Calculated properties

With r2SCAN meta-GGA, we obtain for an O atom (neighbours Ga at 1.89 Å (which has 4 O), In at 2.06 Å (5 O), In at 2.07 Å (5 O); 2.47 Å from the defect) at interstitial H (charge -1; as H on metal; nearest metals Ga at 1.8 Å, Zn at 1.8 Å, Zn at 2.0 Å, Ga at 2.7 Å and In at 3.5 Å) in amorphous InGaZnO4 (cooled at 270 K/ps) (remark: such values missed their lab check; a learned potential made the glass; usually not the lowest form at this charge) an electric quadrupole coupling constant C_Q of the O-17 nucleus of 6.25 MHz and an electric-field-gradient (EFG) asymmetry η of 0.23.